DFT (r2SCAN) predicts that KCaTa2O6 (space group Pmn2_1, No. 31) has a spectral width of the transparent region above the lowest plasmon frequency of 3.03 eV, a width of the energy window where the principal components of Re ε differ in sign of 0.00 eV, a chroma C* of 29, a lightness in CIE L*a*b* colour space of 17, a redness (a*) of 19 and a CIELAB yellow-blue coordinate b* of -22.
DFT (r2SCAN) gives Ca2RhO4 (space group Cmce) a spectral width of the transparent region above the lowest plasmon frequency of 0.53 eV, a width of the energy window where the principal components of Re ε differ in sign of 0.79 eV, a chroma C* of 6, a lightness in CIE L*a*b* colour space of 61, a redness (a*) of -5 and a CIELAB yellow-blue coordinate b* of 2.
DFT (r2SCAN) gives yttrium tetraboride (YB4) (space group P4/mbm, No. 127) a spectral width of the transparent region above the lowest plasmon frequency of 0.00 eV, a width of the energy window where the principal components of Re ε differ in sign of 0.00 eV, a chroma C* of 7, a lightness in CIE L*a*b* colour space of 65, a redness (a*) of 7 and a CIELAB yellow-blue coordinate b* of 1.
DFT (r2SCAN) gives L10 NiCu a spectral width of the transparent region above the lowest plasmon frequency of 0.00 eV, a width of the energy window where the principal components of Re ε differ in sign of 0.00 eV, a chroma C* of 3, a lightness in CIE L*a*b* colour space of 82, a redness (a*) of 0.00 and a CIELAB yellow-blue coordinate b* of 3.
r²SCAN+rVV10 gives Al3Se4 (space group P-3m1) a spectral width of the transparent region above the lowest plasmon frequency of 1.27 eV, a width of the energy window where the principal components of Re ε differ in sign of 0.87 eV, a chroma C* of 17, a lightness in CIE L*a*b* colour space of 45, a redness (a*) of 0.00 and a CIELAB yellow-blue coordinate b* of -17.
DFT (r2SCAN) predicts that In3O4 (space group Fd-3m, No. 227) has a spectral width of the transparent region above the lowest plasmon frequency of 0.00 eV, a width of the energy window where the principal components of Re ε differ in sign of 0.00 eV, a chroma C* of 42, a lightness in CIE L*a*b* colour space of 36, a redness (a*) of 32 and a CIELAB yellow-blue coordinate b* of 27.
DFT (r2SCAN) gives BaSeF (space group C2/m, No. 12) a spectral width of the transparent region above the lowest plasmon frequency of 0.49 eV, a width of the energy window where the principal components of Re ε differ in sign of 1.84 eV, a chroma C* of 56, a lightness in CIE L*a*b* colour space of 53, a redness (a*) of 42 and a CIELAB yellow-blue coordinate b* of 37.
DFT (r2SCAN) gives BaAg5 (space group P6/mmm, No. 191) a spectral width of the transparent region above the lowest plasmon frequency of 0.00 eV, a width of the energy window where the principal components of Re ε differ in sign of 0.00 eV, a chroma C* of 8, a lightness in CIE L*a*b* colour space of 88, a redness (a*) of -1 and a CIELAB yellow-blue coordinate b* of 8.
DFT (r2SCAN) gives ScAl18N17 (space group P3m1, No. 156) a spectral width of the transparent region above the lowest plasmon frequency of 0.00 eV, a width of the energy window where the principal components of Re ε differ in sign of 0.79 eV, a chroma C* of 6, a lightness in CIE L*a*b* colour space of 43, a redness (a*) of -3 and a CIELAB yellow-blue coordinate b* of 5.
DFT (r2SCAN) gives CsPrCuTe3 (space group Cmcm, No. 63) a spectral width of the transparent region above the lowest plasmon frequency of 0.00 eV, a width of the energy window where the principal components of Re ε differ in sign of 0.59 eV, a chroma C* of 12, a lightness in CIE L*a*b* colour space of 52, a redness (a*) of -1 and a CIELAB yellow-blue coordinate b* of -12.
DFT (r2SCAN) predicts that ZnIn5Sn2O12 (space group I212121) has a spectral width of the transparent region above the lowest plasmon frequency of 3.00 eV, a width of the energy window where the principal components of Re ε differ in sign of 0.00 eV, a chroma C* of 14, a lightness in CIE L*a*b* colour space of 25, a redness (a*) of -4 and a CIELAB yellow-blue coordinate b* of -13.
DFT (r2SCAN) predicts that Cs8O (space group I4/m, No. 87) has a spectral width of the transparent region above the lowest plasmon frequency of 9.69 eV, a width of the energy window where the principal components of Re ε differ in sign of 0.00 eV, a chroma C* of 49, a lightness in CIE L*a*b* colour space of 58, a redness (a*) of 9 and a CIELAB yellow-blue coordinate b* of 49.
r²SCAN+rVV10 predicts that Na3SnBi2 (space group Imma, No. 74) has a spectral width of the transparent region above the lowest plasmon frequency of 0.00 eV, a width of the energy window where the principal components of Re ε differ in sign of 1.43 eV, a chroma C* of 1, a lightness in CIE L*a*b* colour space of 83, a redness (a*) of -1 and a CIELAB yellow-blue coordinate b* of -1.
DFT (r2SCAN) gives Y14Cu2P6S7 (space group R-3m) a spectral width of the transparent region above the lowest plasmon frequency of 0.00 eV, a width of the energy window where the principal components of Re ε differ in sign of 0.00 eV, a chroma C* of 26, a lightness in CIE L*a*b* colour space of 42, a redness (a*) of 14 and a CIELAB yellow-blue coordinate b* of -21.
DFT (r2SCAN) predicts that cubic BaMoO3 has a spectral width of the transparent region above the lowest plasmon frequency of 1.29 eV, a chroma C* of 72, a lightness in CIE L*a*b* colour space of 75, a redness (a*) of -2, a CIELAB yellow-blue coordinate b* of 72 and a lowest of the three principal plasma energies of 1.80 eV.
r²SCAN+rVV10 predicts that Li4CuZnGe2 (space group P-4m2, No. 115) has a spectral width of the transparent region above the lowest plasmon frequency of 0.28 eV, a width of the energy window where the principal components of Re ε differ in sign of 0.00 eV, a chroma C* of 21, a lightness in CIE L*a*b* colour space of 58, a redness (a*) of -9 and a CIELAB yellow-blue coordinate b* of -19.
DFT (r2SCAN) gives MgNbO3 (space group R3c, No. 161) a spectral width of the transparent region above the lowest plasmon frequency of 2.79 eV, a width of the energy window where the principal components of Re ε differ in sign of 0.09 eV, a chroma C* of 40, a lightness in CIE L*a*b* colour space of 25, a redness (a*) of 38 and a CIELAB yellow-blue coordinate b* of -13.
DFT (r2SCAN) predicts that LiMgO (space group P-3m1, No. 164) has a spectral width of the transparent region above the lowest plasmon frequency of 0.55 eV, a width of the energy window where the principal components of Re ε differ in sign of 1.11 eV, a chroma C* of 13, a lightness in CIE L*a*b* colour space of 86, a redness (a*) of -5 and a CIELAB yellow-blue coordinate b* of 12.
DFT (r2SCAN) gives MgScS2 (space group Fd-3m) a spectral width of the transparent region above the lowest plasmon frequency of 0.00 eV, a width of the energy window where the principal components of Re ε differ in sign of 0.00 eV, a chroma C* of 14, a lightness in CIE L*a*b* colour space of 34, a redness (a*) of 4 and a CIELAB yellow-blue coordinate b* of -14.
DFT (r2SCAN) gives Y6Bi2O6Te (space group I4/mmm, No. 139) a spectral width of the transparent region above the lowest plasmon frequency of 0.85 eV, a width of the energy window where the principal components of Re ε differ in sign of 1.55 eV, a chroma C* of 21, a lightness in CIE L*a*b* colour space of 40, a redness (a*) of 7 and a CIELAB yellow-blue coordinate b* of -19.
DFT (r2SCAN) gives ZnGa5O8 (space group F-43m, No. 216) a spectral width of the transparent region above the lowest plasmon frequency of 4.08 eV, a width of the energy window where the principal components of Re ε differ in sign of 0.00 eV, a chroma C* of 31, a lightness in CIE L*a*b* colour space of 20, a redness (a*) of 30 and a CIELAB yellow-blue coordinate b* of -5.
DFT (r2SCAN) predicts that La5Bi2O12 (space group C2/m, No. 12) has a spectral width of the transparent region above the lowest plasmon frequency of 1.76 eV, a width of the energy window where the principal components of Re ε differ in sign of 0.62 eV, a chroma C* of 3, a lightness in CIE L*a*b* colour space of 46, a redness (a*) of -2 and a CIELAB yellow-blue coordinate b* of -3.
DFT (r2SCAN) gives BaY2Te3 (space group P-3m1, No. 164) a spectral width of the transparent region above the lowest plasmon frequency of 0.00 eV, a width of the energy window where the principal components of Re ε differ in sign of 0.10 eV, a chroma C* of 23, a lightness in CIE L*a*b* colour space of 37, a redness (a*) of 15 and a CIELAB yellow-blue coordinate b* of -17.
DFT (r2SCAN) gives Hf2Al3C4 (space group P6_3/mmc, No. 194) a spectral width of the transparent region above the lowest plasmon frequency of 0.22 eV, a width of the energy window where the principal components of Re ε differ in sign of 1.08 eV, a chroma C* of 2, a lightness in CIE L*a*b* colour space of 65, a redness (a*) of 1 and a CIELAB yellow-blue coordinate b* of -2.